{"formula": "L12 GeNi3", "case": "(311) facet, thickness t = 6.4 Å", "xc": "HSE06 hybrid DFT", "work function φ [eV]": 4.59}
{"formula": "IrNi3Se8", "sg": "#164", "case": "two-dimensional crystal, 2L", "xc": "DFT (PBEsol)", "near-Fermi-level density of states (DOS, window half-width ≈ 0.2 eV) [states/eV per atom]": 0.417}
{"formula": "CoPdTi2", "sg": "#123", "case": "tantalum-for-titanium substitution (Ta(Ti)), sublattice concentration 1/16", "xc": "PBEsol+DMFT", "largest long-lived d-shell local moment in the paramagnetic state [μ_B]": 0.401, "maximum equal-time d-shell moment [μ_B]": 1.659}
{"formula": "ordered K1.5Na1.5Bi", "sg": "#156", "case": "(11-20) facet, thickness t = 8.4 Å", "xc": "HSEsol", "calculated minimum vertical band gap [eV]": 0.300}